Simulation summary

Formula; Space group; observed; Functional; Formation energy per atom [eV atom⁻¹]
tetragonal IrCrSbO6; P-42_1m, no. 113; -; DFT-r2SCAN; -1.58
triclinic Mo3Fe2NaO12; P-1, no. 2; -; r2SCAN+U; -1.92
hexagonal mercuric fluoride; P6_3mc, no. 186; HgF2 (Fm-3m): formation enthalpy -405 kJ/mol (298 K); DFT-PBE; -1.36
trigonal BiPoI; P3m1, no. 156; -; r2SCAN+rVV10; -0.36
orthorhombic lithium metavanadate; Pnma, no. 62; -; r2SCAN+rVV10; -2.53
Mn3Cu3AsP2; P-62m; -; DFT-r2SCAN; -0.30
hexagonal Sn3CdBa5; P6_3/mcm, no. 193; -; DFT-r2SCAN; -0.61
orthorhombic SnPtBa; Pnma, no. 62; -; DFT-r2SCAN; -0.86
rhombohedral GaAsO3; R3m, no. 160; -; r2SCAN+D4; -1.63
tetragonal V4Li2O9; P4/n, no. 85; -; r2SCAN+U+rVV10; -2.38
trigonal AlBeON; P-3m1, no. 164; -; DFT-r2SCAN; -2.16
monoclinic VMnNaO4; C2/c, no. 15; -; r2SCAN+U; -2.27
tetragonal GeVO4; I4_1md, no. 109; -; DFT-r2SCAN; -2.22
orthorhombic Fe2ScSi2; Pbcm, no. 57; -; DFT-r2SCAN; -0.57
τ-Ni21Hf2B6; -; -; DFT-r2SCAN; -0.38
tetragonal GaCu2TlSe4; I-42m, no. 121; -; DFT-r2SCAN; -0.43
chalcopyrite CuAlSe2; I-42d; -; DFT-HSE06; -0.81
trigonal AlBaSiH; P3m1, no. 156; -; r2SCAN+rVV10; -0.56
cubic CoMgSr2O6; Fm-3m, no. 225; -; DFT-r2SCAN; -2.17
cubic TaK2SbO6; Fm-3m, no. 225; -; DFT-PBE; -2.08
hexagonal Hf2N2Te; P6_3/mmc, no. 194; -; DFT-r2SCAN; -1.63
rhombohedral CoFe3; R-3m, no. 166; -; DFT-r2SCAN; -0.13
hexagonal TlKF4; P-6, no. 174; -; DFT-r2SCAN; -2.37
orthorhombic rubidium metatitanate; Cmce, no. 64; -; DFT-r2SCAN; -2.62
monoclinic TcVCl6; P2/m, no. 10; -; r2SCAN+U+rVV10; -1.18
monoclinic V2NaO5; C2/m, no. 12; -; r2SCAN+U; -2.38
cubic HgTl2I4; Fd-3m, no. 227; -; r2SCAN+rVV10; -0.50
orthorhombic GaPtRh; Pnma, no. 62; -; DFT-r2SCAN; -0.55
hexagonal V3Zr2Sb; P6_3/mmc, no. 194; -; DFT-PBE; -0.25
rhombohedral AgTl2SbSe4; R3m, no. 160; -; DFT-r2SCAN; -0.30
tetragonal CoPbRa2O6; I4/mmm, no. 139; -; r2SCAN+U; -1.80
tetragonal magnesium thioaluminate; I-4, no. 82; -; DFT-HSE06; -1.34